crystal & symmetry & case & functional & remark & result \\
\hline
Cs$_{2}$PdF$_{3}$Br & Amm2, no. 38 & - & SevenNet-0+D3(BJ) (machine-learned potential) & without LO-TO splitting & highest-frequency Γ mode without LO–TO splitting 522 cm-1 \\
Sr3TiFe2O9 & P4/mmm & +0.8% uniaxial strain along [110] & PBEsol+DMFT & - & computed E$_{gap}$ 0.00 eV \\
SiGe$_{4}$C$_{3}$ & I$\bar{4}$2m, no. 121 & +4.5% biaxial strain in the (100) plane, other dimensions held & r²SCAN & - & strain energy 55.19 meV atom⁻¹; mean biaxial stress (tension positive) 12.74 GPa \\
Ag$_{8}$Al & I4/mmm, no. 139 & - & BLYP & - & computed E$_{gap}$ 0.00 eV \\
Ag$_{3}$AlGa$_{2}$S$_{6}$ & P31c, no. 159 & +1.6% uniaxial strain along [11-20] & r2SCAN+rVV10 & - & computed direct band gap 1.602 eV \\
La$_{4}$FeCuCo$_{2}$Ge$_{8}$ & Cm, no. 8 & -4.5% biaxial strain in the (001) plane & PET-OMAD-S (machine-learned potential) & - & cell volume per atom 18.0 A^3/atom \\
SrCaHf$_{2}$O$_{6}$ & P4/mmm, no. 123 & - & SevenNet-0 (machine-learned potential) & - & cell volume per atom 14.0 A^3/atom \\
TiSiO$_{4}$ & Cmmm, no. 65 & - & HSE & - & computed E$_{gap}$ 2.70 eV \\